Computed values

Q: What does DD-PBE0 on HSE06 geometries give for Zr-site Tc in monoclinic ZrO₂ (charge -3, spin 1, about C1 symmetry, nucleus: Zr with 7 O at 2.13 to 2.30 Å and 1 Tc at 2.71 Å, 2.71 Å from the atom with the most spin) (remark: not checked against measurements; this charge is never the stable one; the ground state is unsure)?
A: The ⁹¹Zr quadrupole coupling constant CQ is 27.7 MHz.